Compound & Space group & System & Theory & Remark & Highest optical phonon frequency at Γ [cm^-1] & experiment \\
\hline
hexagonal intermetallic Sc$_{3}$IrGa$_{2}$Al$_{3}$ & P$\bar{6}$2m & - & PET-OMat-S (machine-learned potential) & without LO-TO splitting & 359 & - \\
rhombohedral As$_{2}$Ga$_{2}$In$_{5}$P$_{5}$ & R3m & at p = 2 GPa & DFT-r2SCAN & without LO-TO splitting & 378 & - \\
hexagonal intermetallic Ti$_{4}$In$_{3}$ & P6/mmm & - & MACE-MPA-0 (machine-learned potential) & without LO-TO splitting & 255 & - \\
monoclinic ordered Cs$_{2}$PtSTe$_{0.5}$Se$_{0.5}$ & Cm & at p = 6 GPa & DFT-PBEsol & without LO-TO splitting & 346 & - \\
SrCa2P2 & P-3m1 & - & PET-OMAD-S (machine-learned potential) & without LO-TO splitting & 262 & - \\
tetragonal intermetallic MgPt$_{2}$In & I4/mmm & (001) in-plane biaxial strain of +1.5% & DFT-r2SCAN & without LO-TO splitting & 276 & - \\
triclinic ordered BeZn$_{2}$Se$_{2}$S$_{0.5}$Te$_{0.5}$ & P1 & - & PET-MAD-S 1.6 (machine-learned potential) & without LO-TO splitting & 477 & - \\
cubic rubidium potassium sulfide RbKS & F$\bar{4}$3m & - & PET-OMat-S (machine-learned potential) & without LO-TO splitting & 143 & - \\
monoclinic yttrium sesquiselenide & C2/m & (001) in-plane biaxial strain of -1.5% & DFT-HSE06 & without LO-TO splitting & 232 & - \\
tetragonal sodium cadmium zirconium oxide Na$_{2}$CdZrO$_{4}$ & I$\bar{4}$ & - & DFT-PBEsol & without LO-TO splitting & 698 & - \\
delta-AuSn & P6$_{3}$/mmc & +3% uniaxial deformation along [1$\bar{1}$00] & HISS & doubtful: the k-mesh, or the interpolation on it, may be too coarse; without LO-TO splitting & 159 & - \\
wurtzite BeO & P63mc & +2.25% shear strain between [1-100] and [11-20] & r²SCAN+D3(BJ)-ATM & without LO-TO splitting & 902 & unstrained BeO (bromellite, P63mc): highest zone-centre phonon 1097 cm⁻¹ (Raman) \\
tau-MnAl & P4/mmm & -1% uniaxial strain along [100] & BEEF-vdW & without LO-TO splitting & 331 & - \\
tetragonal intermetallic TiRh$_{2}$Cu & P4/mmm & - & DFT-PBEsol & without LO-TO splitting & 244 & - \\
trigonal As$_{3}$In$_{4}$N & P3m1 & - & GFN1-xTB (tight binding) & without LO-TO splitting & 426 & - \\
CsTlI2 & R3m & - & DFT-r2SCAN & without LO-TO splitting & 69 & - \\
tetragonal Al$_{3}$N$_{2}$P & I$\bar{4}$m2 & lattice parameters set to Ga$_{3}$N$_{2}$P values & DFT-PBEsol & without LO-TO splitting & 610 & - \\
monoclinic Al$_{3}$AsGaN$_{3}$ & Pm & +0.8% uniaxial deformation along [100] & PET-OMat-S (machine-learned potential) & without LO-TO splitting & 708 & - \\
orthorhombic BCCo$_{4}$Sc$_{2}$Si$_{2}$ & Amm2 & - & PET-OMat-S (machine-learned potential) & without LO-TO splitting & 538 & - \\
fluorite-type Ga$_{2}$Pt & Fm$\bar{3}$m & +1% uniaxial deformation along [001] & DFT-HSE06 & without LO-TO splitting & 169 & - \\
wurtz-kesterite copper zinc silicon sulfide & - & +1% uniaxial deformation along [100] & DFT-PBEsol & without LO-TO splitting & 500 & - \\
trigonal yttrium zirconium nitride YZr$_{2}$N$_{3}$ & P$\bar{3}$m1 & - & PET-OMat-S (machine-learned potential) & without LO-TO splitting & 475 & - \\
rhombohedral cesium neodymium oxide CsNdO$_{2}$ & R$\bar{3}$m & at p = 2 GPa & vdW-DF2 & without LO-TO splitting & 436 & - \\
tetragonal Ag$_{2}$GeHgS$_{4}$ & I$\bar{4}$2m & - & PET-OMAD-S (machine-learned potential) & without LO-TO splitting & 359 & - \\